Calculated properties

Calculations on Re on Ga's site in InGaZnO4 (space group P2/m) (Ga and Zn ordered in rows, charge +2, spin 1, about Cs symmetry, nucleus: In with 6 O at 2.13 to 2.25 Å, 3.69 Å from the atom with the most spin, mean of 2 alike) with PBEsol on HSE06 geometries (remark: the isotropic part lacks core polarization) yield a ¹¹⁵In isotropic hyperfine constant of 63.7 MHz and a b(¹¹⁵In) (A∥ = a + 2b) of 2.52 MHz.
Calculations on the cleavage of the Y–O bond by aqueous F⁻ in the Y(OH)F(H2O)-OY(OH)2(H2O) cluster model of Y2O3 (with 3 extra explicit water molecules and 1 M etchant, route where the new group first attaches to the metal) with r²SCAN-D4/SMD//B3LYP-D4 (remark: this method missed its lab check; in ωB97M-V/SMD it lies below a neighboring minimum, so is no barrier from that side; includes the metal's uptake of water; the metal may hold too few waters; forms with a further bridge, which can be much lower, were left out) yield a free energy of the second transition state (Y–O bond breaking and hydrogen transfer) with respect to the isolated reactants at 25 °C of -61.1 kJ mol⁻¹.
Calculations on O_C-Ti_Si in 4H-silicon carbide (4H polytype, charge +1, spin 1/2, on the hexagonal site of C and the quasi-cubic site of Si, about Cs symmetry, nucleus: Si with 3 C at 1.83 to 1.86 Å and 1 O at 1.92 Å, 3.04 Å from the atom with the most spin) with HSE yield an atomic spin population (Voronoi partitioning) of 0.006 electrons, a spin-up minus spin-down s occupation in the atom's PAW sphere of 0.001 electrons, a p-projected spin magnetization within the atom's PAW sphere of -0.001 electrons and a d-orbital spin population in the atom's PAW sphere of 0.002 electrons.
Calculations on the elementary step SiClCH2CHCH2* → CH2CHCH2* + SiCl* on CoSi2(110) with mixed Co/Si termination with rev-vdW-DF2 (remark: not checked against measurements; the surface itself rearranges) yield a surface reaction energy ΔE, each adsorbate in its own cell of 0.05 eV.
With ωB97M-V//ωB97X-D3(BJ), we obtain for gaseous BMe2(dmae) (name: (2-dimethylaminoethoxy)dimethylborane) an O 2p contribution to the orbital from which the electron is removed in vertical ionisation of 50 %, a C 2p contribution to the orbital from which the electron is removed in vertical ionisation of 29 %, a H 1s contribution to the orbital from which the electron is removed in vertical ionisation of 9 %, a B 2p contribution to the orbital from which the electron is removed in vertical ionisation of 4 % and a r.m.s. radius of the orbital that loses an electron on vertical ionisation of 1.7 angstrom.
With r²SCAN+rVV10, we obtain for HfCp(NMe2)3 adsorbed on fluorinated bixbyite In2O3(111), with 3.4 bridging F per nm² (coverage 0.56 per nm², intact) (remark: a bond of the surface opens) a shortest adsorbate–surface N–In distance of 2.35 angstrom, a shortest adsorbate–surface Hf–F distance of 2.10 angstrom, a largest Δr(Hf–N) upon adsorption of 0.248 angstrom, a largest Δr(Hf–C) upon adsorption of -0.073 angstrom and a largest Δr(C–N) upon adsorption of 0.042 angstrom.
Calculations on a Ga atom (bonded to 3 O and 2 H; to 4 O without the defect; 1.87 Å from the defect) at an O vacancy holding two H (charge 0; as two H on metals; the missing O was bonded to 2 Ga and 1 Zn; nearest metals Ga at 1.8 Å, Ga at 1.9 Å, Zn at 2.4 Å, Zn at 2.6 Å and Ga at 3.4 Å) in amorphous Ga-Zn oxide (Ga:Zn = 1:1) with r²SCAN (remark: such values missed their lab check; a learned potential made the glass; includes a lasting rearrangement of the glass) yield a C_Q(⁷¹Ga) of 34.6 MHz and an EFG tensor asymmetry of 0.60.
Calculations on Mg on Sb's site in BiSbTe3 (space group P2/m) (an ordered alloy) with r²SCAN+rVV10 with HSE06 band edges (remark: this method missed its lab check) yield a maximum stable charge state of 0.00 e and a lowest value of q among the stable charge states of -1 e.
Calculations on a vacancy of Y next to interstitial H in cubic Y2O3 (space group Ia-3) (charge -1, spin 1/2, on the Y site with 6 O at a mean 2.28 Å, about C1 symmetry, nucleus: Y with 6 O at 2.19 to 2.31 Å, 2.29 Å from the atom with the most spin) with r²SCAN on HSE06 geometries (remark: this charge is never the stable one; the isotropic part lacks core polarization) yield an isotropic part of the ⁸⁹Y hyperfine tensor of 8.05 MHz and an A_dip(⁸⁹Y) (A∥ = A_iso + 2A_dip) of 0.19 MHz.
With binary-encounter-Bethe (BEB) theory on G0W0 levels//ωB97X-D3(BJ), we obtain for gaseous SiCl3(NEt2) (name: trichloro(diethylamino)silane) (remark: not checked against measurements) a total electron-impact ionization cross section at 10 eV of 0.0972 Å², a total electron-impact ionization cross section at 12 eV of 0.421 Å², a total electron-impact ionization cross section at 15 eV of 3.04 Å², a total electron-impact ionization cross section at 20 eV of 9.26 Å², a total electron-impact ionization cross section at 30 eV of 18.1 Å² and a total electron-impact ionization cross section at 50 eV of 25.2 Å².
Calculations on an O atom (bonded to 1 In and 3 Zn; 3.71 Å from the defect) at an O vacancy (charge +2; the missing O was bonded to 4 Zn; nearest metals Zn at 2.0 Å, Zn at 2.4 Å, Zn at 2.8 Å, Zn at 2.8 Å and Zn at 3.1 Å) in amorphous In-Zn oxide (In:Zn = 1:2) with r²SCAN (remark: not checked against measurements; a learned potential made the glass; includes a lasting rearrangement of the glass; without the cell's charged background, about 0.2 eV higher per unit of positive charge; with the core hole its sign may differ) yield an O 1s XPS binding energy shift (initial-state approximation) referenced to the mean of all O sites in the defect-free film of 0.05 eV and an initial-state O 1s core-level binding energy shift relative to the same atom in the defect-free structure of -0.02 eV.
With r²SCAN on HSE06 geometries, we obtain for Cr_Ti in tetragonal strontium titanate (space group I4/mcm) (charge -1, spin 3/2, about C1 symmetry, nucleus: Cr with 6 O at 1.97 to 1.99 Å, part of the defect and with the most spin) (remark: transition-metal guests' couplings missed their lab check; some of the distortion may be the host's own; its structure isn't quite that of the measured centre; the orbital term is left out, and may be large; in a test radical the isotropic part was over 25% off the all-electron value) an isotropic ⁵³Cr hyperfine coupling constant of 27.0 MHz and a ⁵³Cr dipolar hyperfine coupling A_dip (A∥ = A_iso + 2A_dip) of -0.05 MHz.
With RPBE on rescaled r²SCAN geometries, we obtain for a suspended 0.79 nm diameter [110]-oriented nanowire of Al3Zr (zirconium trialuminide) (space group I4/mmm) (D0₂₃ structure, 16 atoms per repeat unit, composition Al12Zr4) (remark: this method missed its lab check on elements' work functions; run without spin, though it may be magnetic) a work function Φ of 3.85 eV.
With HSE, we obtain for Mg_Al-Mg_Al in θ-alumina (space group C2/m) (ground-state configuration in each charge state) (remark: the pair may not be bound; the supercell may bias an open shell's anisotropy; not checked against measurements) a dΔE_f/dε for (001) in-plane biaxial strain (positive in tension), q = -1, εF = 0 at the VBM of -253 meV/% and a formation energy strain slope, uniaxial tension ∥ [100], q = -1, EF − E_VBM = 0 of -50 meV/%.
With HSE, we obtain for Si_Hf in HfO2 (hafnium oxide) (space group Pca21) (total magnetization (μB): 1 for q = +1, 0 for q = 0) a ΔQ (+1/0) of 4.30 amu^½ Å and a maximum atomic displacement between charge states +1 and 0 of 0.32 angstrom.
Calculations on interstitial Li in Al4Sb3As (space group P-43m) (an ordered alloy) with DD-RSH-CAM (remark: a lower state may be missing; this method missed its lab check) yield a maximum stable charge state of 1 e and a lowest value of q among the stable charge states of 0.00 e.
With LAK on r²SCAN geometries, we obtain for an In atom (bonded to 6 O; 3.64 Å from the defect) at an O vacancy holding two H (charge 0; as two H on metals; the missing O was bonded to 2 In and 2 Ga; nearest metals Ga at 2.0 Å, Ga at 2.0 Å, In at 2.6 Å, In at 2.6 Å and Ga at 3.5 Å) in a-InGaO (In:Ga = 2:1) (remark: such values missed their lab check, which had only other elements; a learned potential made the glass) a ¹¹⁵In NQCC (C_Q) of 165 MHz.
Calculations on the aqueous cleavage of the Si-Si bond of SiH(OSiH3)(SiH3)-SiH3 (a cluster model of silicon's native oxide) by OH⁻ with N(CH3)4⁺ (3 additional explicit water molecules, 1 M preassociated etchant, associative pathway) with LC-ωPBE-D3(BJ)/SMD//B3LYP-D4 (remark: this method missed its lab check; rough, as its top isn't a saddle) yield a Gibbs free energy barrier at 25 °C (largest rise from the reactants or any preceding minimum) of 27.5 kJ mol⁻¹ and a lg(k/s⁻¹) per bond from Eyring theory at 25 °C and c(preassociated etchant) = 1 mol/L of 8.0.
Calculations on CH4 adsorbed on the graphite(0001) surface (coverage 0.77 × 10¹⁴ cm⁻², molecular state) with RPBE-D3//r²SCAN+rVV10 yield an electronic adsorption energy ΔE_ads, exothermic negative of -0.15 eV.
With PW6B95-D3(BJ)//ωB97X-D3(BJ), we obtain for the reactant complex of the gas-phase oxidative addition PtCl2(CO) + Cl2 → PtCl4(CO) (singlet) (remark: not checked against measurements) a 298 K enthalpy referenced to the isolated reactants of -71.2 kJ mol⁻¹.
With r²SCAN + T-matrix and Boltzmann transport, we obtain for Ir_Si in beta-silicon nitride (+1 charge state, 1 × 10²⁰ defects per cm³, excluding phonon scattering by free carriers) (remark: this method missed its lab check on dopants that give free carriers; the defect's scattering is probably a little low; this method makes the pure crystal's conductivity far too high) a defect contribution to the mean phonon scattering rate at 2 THz of 27 ns⁻¹, a defect contribution to the mean phonon scattering rate at 3 THz of 380 ns⁻¹, a defect contribution to the mean phonon scattering rate at 4 THz of 390 ns⁻¹, a defect contribution to the mean phonon scattering rate at 6 THz of 140 ns⁻¹, a defect contribution to the mean phonon scattering rate at 8 THz of 160 ns⁻¹ and a defect contribution to the mean phonon scattering rate at 12 THz of 150 ns⁻¹.
With RPBE//r²SCAN+rVV10, we obtain for the reaction SiH3(NiPr2) → SiH3* + NiPr2* (dissociative adsorption) on clean wurtzite ZnO(10-10) surface (surface supercell of 1.34 nm²) (remark: not checked against measurements; charge probably enters the slab's conduction band, so it's sensitive to the k-mesh and method; other bonds change too; the path was followed in a higher electronic state) a ΔE_rxn from the separated reactants to the product of 0.42 eV.
With RPBE on rescaled r²SCAN geometries, we obtain for cleavage along a (001) plane doped with S at Si sites in MoSi2 (molybdenum disilicide) (space group I4/mmm) (C11b-type structure, S coverage 2.44 nm⁻² (1 per 4 in-plane primitive cells), neutral supercell, cut across a 1.33 Å interplanar gap, both faces Si-terminated) (remark: not checked against measurements) a change in relaxed ideal work of fracture per S atom (energy at the new surface minus that in the bulk, negative if embrittling) of -2.33 eV, a relative change in relaxed work of separation with respect to the pure crystal of -20.5 % and an ideal work of separation to form two relaxed surfaces of 3.45 J/m2.
With HSE, we obtain for interstitial P in MgZn7Se8 (space group F-43m) (an ordered alloy, with the pure elements as reservoirs) (remark: a lower state may be missing; the guest may have taken a host atom's site; not checked against measurements) a formation energy (charge +3, Fermi level at VBM) of 1.42 eV.
With r²SCAN+rVV10, we obtain for a freestanding (001)-oriented Hf0.5Zr0.5O2 thin film 6 cation layers thick, cut from the ferroelectric orthorhombic Pca2_1 phase (polarization parallel to c, Hf and Zr on alternate planes, 1×2 cell, 2 × (OH⁻ added at the polarization's positive face, H⁺ added at its negative face), 2 Sm substituting Hf and 1 O vacancy per 53 Å² cell, dopants in the outermost cation layer at the polarization's negative face) (remark: not checked against measurements; includes a lasting rearrangement of the host) an average effective coordination number of Sm of 5.35, an avg. bond length (Sm) of 2.311 angstrom, a mean Bader charge qB of samarium of 2.14 e, a nearest-neighbor Sm–Sm distance of 3.52 angstrom, a minimum distance r_min from Sm to the O vacancy site of 4.18 angstrom and an avg. bond-vector change (far from dopants) of 0.01 angstrom.
Calculations on the reaction TiI4* → TiI3* + I* on Al-terminated γ-TiAl(110) precovered with 17.5 Al per nm² (A = 1.37 nm²) with RPBE//rev-vdW-DF2 (remark: an adsorbed state may be short-lived; it may split as it lands; DFT didn't follow the whole path) yield an intrinsic activation energy of the surface step, from the adsorbed reactant of 0.03 eV.
With rev-vdW-DF2, we obtain for the reaction tmeda* → CH3N(CH2)CH2CH2N(CH3)CH3* + H* on Al-terminated NiAl(100) (tmeda: tetramethylethylenediamine) a stretched C-H bond length in the TS geometry (bond breaking) of 1.50 angstrom, an absolute value of the transition-state imaginary frequency, frozen slab of 1410 cm-1, a Q_ads^TS (Bader, net) of -1.07 e and a change in forward activation energy on including zero-point energy of -0.23 eV.
Calculations on the band of the Se-H stretch of SeH bonded to Hf (one mode per cell) at the reacting site after the step O-HfCl3* + H2Se → O-HfCl2(SeH)* + HCl (earlier: HfCl4 binds at O-H and loses Cl as HCl) on α-cristobalite SiO2(101) slab bearing 4.9 single silanols (≡Si-OH) per square nanometer of surface (simulation cell of 1.6 nm²) with rev-vdW-DF2 (remark: the product may have lower forms) yield an average length of the stretching bonds of 1.487 angstrom.
With GGA-PBEsol, we obtain for Ti solute at the Σ = 27 (115)[1-10] symmetrical tilt boundary in face-centred cubic Cu (1.0 at/nm² of solute) (remark: the same calculation in r2SCAN missed its lab check; may depend on the cell's size) a segregation energy at the most stable site, relative to the most stable site in bulk Cu (negative = bound) of -0.40 eV.
With optB88-vdW//rev-vdW-DF2, we obtain for the reaction HfH(cyclo[CCHCHCHCH])(NH)Cl* → HfH(cyclo[CCHCHCHCH])Cl* + NH* on Hf/N-terminated HfN(100) (remark: the same calculation in rev-vdW-DF2 missed its lab check) an intrinsic activation energy of the surface step, from the adsorbed reactant of 1.67 eV.
Calculations on an ordered monolayer of the phosphonic acid C4H11O3P (R-PO(OH)2 → RPO3H* + H*, R = butyl, H* on a surface anion) on bare β-Ga2O3(010) (1.46 molecules per nm², 1 per cell) with optB88-vdW on rev-vdW-DF2 geometries (remark: this kind of calculation missed its lab check; such changes were mostly too negative; protons moved, so the layer isn't quite the equation's product) yield a work function shift ΔΦ on coating (vacuum-level step, excluding band bending) of -0.48 eV.
Calculations on an ordered monolayer of the alkyne C6H10 (R-C≡CH → RCC* + ½ H2, R = butyl) on clean Al(111) (coverage 3.63 molecules nm⁻², 1 per surface cell) with rev-vdW-DF2 (remark: this kind of calculation missed its lab check; such changes were mostly too negative; a thicker slab binds a little more weakly) yield a work function change upon coating of -1.12 eV.